Computed values

DFT-r2SCAN predicts that a Ga atom (bonded to 3 O and 1 H; to 4 O without the defect; 1.72 Å from the defect) at an O vacancy holding one H (charge +1; as H on metal; the missing O was bonded to 1 In and 2 Ga; nearest metals Ga at 1.8 Å, Ga at 1.8 Å, In at 2.2 Å, Zn at 3.4 Å and In at 3.4 Å) in underdense amorphous InGaZnO4 of density 5.53 g/cm³ (remark: such values missed their lab check; a learned potential made the glass) has a quadrupole coupling C_Q of ⁷¹Ga of 24.7 MHz and a field-gradient asymmetry η of 0.80.